Computed values

Task: estimate the r2SCAN + Boltzmann transport with a constant mean free path result for Li2RhGa (space group F-43m, cubic) (structure optimized with r2SCAN) (remark: this method missed its lab check; the mean Hall coefficient's sign depends on the scattering that is assumed; the bands' parts of the mean Hall coefficient nearly cancel, so unequal scattering could change even its sign).
Answer: ordinary Hall coefficient R0 in the weak-field limit at 295 K (negative for electron-like carriers) -0.294 ×10⁻¹⁰ m³/C

Task: estimate the r2SCAN + Boltzmann transport with a constant relaxation time result for Au3Cd (space group Pm-3m, cubic) (structure optimized with r2SCAN) (remark: this method missed its lab check on Hall coefficients for a constant mean free path).
Answer: ordinary Hall coefficient R0 in the weak-field limit at 295 K (negative for electron-like carriers) -0.363 ×10⁻¹⁰ m³/C

Task: estimate the LAK + Boltzmann transport with a constant mean free path result for Zr5Sb3Se (space group P63/mcm) (r2SCAN structure) (remark: the same calculation in r2SCAN missed its lab check).
Answer: ordinary low-field Hall coefficient RH for B ∥ a at 295 K (negative for electrons) -2.08 ×10⁻¹⁰ m³/C, 295 K low-field ordinary Hall coefficient (B along c, electrons negative, holes positive) 7.02 ×10⁻¹⁰ m³/C and direction-averaged ordinary low-field Hall coefficient RH at 295 K (negative for electrons) 0.957 ×10⁻¹⁰ m³/C

Q: What does r2SCAN+SOC + Boltzmann transport with a constant relaxation time give for Ti2Rh (space group I4/mmm) (r2SCAN structure) (remark: the same calculation in r2SCAN missed its lab check on Hall coefficients for a constant mean free path)?
A: The ordinary low-field Hall coefficient RH for B ∥ a at 295 K (negative for electrons) is -0.607 ×10⁻¹⁰ m³/C, the 295 K low-field ordinary Hall coefficient (B along c, electrons negative, holes positive) is 4.43 ×10⁻¹⁰ m³/C and the direction-averaged ordinary low-field Hall coefficient RH at 295 K (negative for electrons) is 1.07 ×10⁻¹⁰ m³/C.

Q: What does r2SCAN+SOC + Boltzmann transport with a constant relaxation time give for Ti2Cd (space group I4/mmm, tetragonal) (structure optimized with r2SCAN) (remark: the same calculation in r2SCAN missed its lab check on Hall coefficients for a constant mean free path; a component's sign depends on the scattering that is assumed)?
A: The ordinary low-field Hall coefficient RH for B ∥ a at 295 K (negative for electrons) is 8.76 ×10⁻¹⁰ m³/C, the 295 K low-field ordinary Hall coefficient (B along c, electrons negative, holes positive) is 1.79 ×10⁻¹⁰ m³/C and the direction-averaged ordinary low-field Hall coefficient RH at 295 K (negative for electrons) is 6.44 ×10⁻¹⁰ m³/C.

Q: What does HSE06 + Boltzmann transport with a constant mean free path give for YRh3Si2 (space group Imma, orthorhombic) (r²SCAN geometry, c < a < b setting) (remark: the same calculation in r2SCAN missed its lab check; a component's sign depends on the scattering that is assumed; so anisotropic that a polycrystal's value can lie far from the mean)?
A: The ordinary low-field Hall coefficient RH for B ∥ a at 295 K (negative for electrons) is -4.36 ×10⁻¹⁰ m³/C, the ordinary RH (B ∥ b, B → 0, 295 K) is 32.3 ×10⁻¹⁰ m³/C, the 295 K low-field ordinary Hall coefficient (B along c, electrons negative, holes positive) is 37.7 ×10⁻¹⁰ m³/C and the direction-averaged ordinary low-field Hall coefficient RH at 295 K (negative for electrons) is 21.9 ×10⁻¹⁰ m³/C.

Q: What does LAK + Boltzmann transport with a constant relaxation time give for Y2Rh3Sn5 (space group Cmc21, orthorhombic) (geometry optimized at the r²SCAN level, axis convention a < c < b) (remark: the same calculation in r2SCAN missed its lab check on Hall coefficients for a constant mean free path; so anisotropic that a polycrystal's value can lie far from the mean)?
A: The ordinary low-field Hall coefficient RH for B ∥ a at 295 K (negative for electrons) is 5.74 ×10⁻¹⁰ m³/C, the ordinary RH (B ∥ b, B → 0, 295 K) is 3.24 ×10⁻¹⁰ m³/C, the 295 K low-field ordinary Hall coefficient (B along c, electrons negative, holes positive) is 6.67 ×10⁻¹⁰ m³/C and the direction-averaged ordinary low-field Hall coefficient RH at 295 K (negative for electrons) is 5.22 ×10⁻¹⁰ m³/C.

Task: estimate the r2SCAN+SOC + Boltzmann transport with a constant mean free path result for Sr3In11 (space group Immm) (r2SCAN structure, axes a < b < c) (remark: the same calculation in r2SCAN missed its lab check; a component's sign depends on the scattering that is assumed).
Answer: ordinary low-field Hall coefficient RH for B ∥ a at 295 K (negative for electrons) 1.57 ×10⁻¹⁰ m³/C, ordinary RH (B ∥ b, B → 0, 295 K) 3.85 ×10⁻¹⁰ m³/C, 295 K low-field ordinary Hall coefficient (B along c, electrons negative, holes positive) -3.33 ×10⁻¹⁰ m³/C and direction-averaged ordinary low-field Hall coefficient RH at 295 K (negative for electrons) 0.700 ×10⁻¹⁰ m³/C